First-principles data

HSE06 on r²SCAN geometries run on clean Si₀.₅Ge₀.₅(100)-p(2×2) surface with buckled dimers, recoil ejection of Si from the surface, kick along the outward normal to the Si atom, which has 3 Si-Ge bonds to the surface and lies 0.88 Å below the highest atom, 1.22 nm² cell at 0 K (remark: not checked against measurements) finished: unrelaxed removal energy of neutral Si (all atoms fixed) = 6.00 eV
rev-vdW-DF2//r²SCAN+rVV10 run on amorphous SiO₂ with 4.1 OH per 100 Å² of surface, reaction O-[C4H12NSi]* + Ti(NMe2)4 → O-Ti(NMe2)3* + [C4H12NSi]NMe2 (Ti(NMe2)4 = tetrakis(dimethylamido)titanium) at a full inhibitor layer of bis(dimethylamino)dimethylsilane (bound by SiMe2(NMe2)2 + H* → SiC4H12N* + C2H7N; 2.1 per nm²), 1.45 nm² cell (remark: not checked against measurements; an unconfirmed saddle; one patch of a glass that a learned potential made; the slab has a lower form) finished: apparent barrier (transition state vs. separated reactants) = 1.67 eV, ETS − EIS, with the adsorbed state as initial state (IS) = 2.30 eV
r2SCAN run on amorphous gallium-zinc oxide (1:2 Ga:Zn), Zn atom (bonded to 4 O at 1.90 to 2.25 Å), defect-free, quenched sample 2 (remark: such values missed their lab check; a learned potential made the glass) finished: C_Q(⁶⁷Zn) = -26.2 MHz, EFG tensor asymmetry = 0.87
PBEsol (partly with r²SCAN force constants) + T-matrix and Boltzmann transport run on cubic BP, point defect W_B, charge -1, no free-carrier scattering, 1e20 defects/cm³ (remark: the same calculation in r2SCAN missed its lab check on dopants that give free carriers; from a small supercell, whose images affect the defect strongly) finished: average rate of phonon scattering by defects at 1.5 THz from bond-stiffness changes alone = 0.12 ns⁻¹, average rate of phonon scattering by defects at 2 THz from bond-stiffness changes alone = 0.38 ns⁻¹, average rate of phonon scattering by defects at 3 THz from bond-stiffness changes alone = 2.0 ns⁻¹, average rate of phonon scattering by defects at 4 THz from bond-stiffness changes alone = 7.4 ns⁻¹, average rate of phonon scattering by defects at 6 THz from bond-stiffness changes alone = 220 ns⁻¹, average rate of phonon scattering by defects at 8 THz from bond-stiffness changes alone = 170 ns⁻¹
transition-state theory on ωB97M-V//r²SCAN+rVV10 run on otherwise H-passivated Si(001)-2×1 surface, reaction SiHCl3(g) → SiHCl2* + Cl* (dissociative adsorption; SiHCl2 goes to the C atom and Cl to the Si atom) at the two atoms of one dimer (bare Si and bare C), 2.36 nm² cell (remark: r2SCAN+rVV10 missed its lab check on barriers) finished: log10(k/s⁻¹) from the adsorbed state at 800 °C = 11.0, log10(k/s⁻¹) from the adsorbed state at 1000 °C = 11.1
transition-state theory on r²SCAN+rVV10 run on porous organosilicate glass (SiCOH) with two methyl groups to three Si (modelled as Si27C18O45H54), reaction Si-CH3 + H2O → Si-OH + CH4 of one molecule with one Si-CH3 bond, at one 1.84 Å bond picked as typical, with the attacked Si bonded to 3 O and 1 C, and the leaving C to 3 H and 1 Si at angles of 111°, 111° and 111° to the bond (remark: not checked against measurements; the glass is a bond-switching model; no tunnelling or back reaction) finished: log10 of the attempt frequency in s⁻¹ at 900 °C, including the zero-point energy factor = 12.2
r²SCAN+rVV10 run on amorphous HfO₂ with 6.7 OH per 100 Å² of surface, reaction O-H* + Ru(EtCp)2 → O-Ru(EtCp)* + EtCpH (Ru(EtCp)2 = bis(ethylcyclopentadienyl)ruthenium) at a full inhibitor layer of butanethiol (bound by BuSH + OH* → C4H9S* + H2O; 3.3 per nm²), 1.19 nm² cell (remark: not checked against measurements; from a constrained structure, not a true saddle; one patch of a glass that a learned potential made) finished: apparent barrier (transition state vs. separated reactants) = 0.91 eV, ETS − EIS, with the adsorbed state as initial state (IS) = 1.72 eV, ETS(inhibited) − ETS(uninhibited), each at its best site = 0.23 eV
HSE06 + transition-state theory with r²SCAN prefactors run on an O vacancy in amorphous In-Zn oxide (In:Zn = 1:5), 150-atom sample no. 2 (remark: a learned potential made the glass; not checked against measurements; a lower path may be missing) finished: effective activation energy of defect diffusion, charge state +2, 100 to 400 °C = 1.77 eV, log10 of the pre-exponential factor of the diffusion coefficient in cm²/s, q = +2, from 100 to 400 °C = -0.3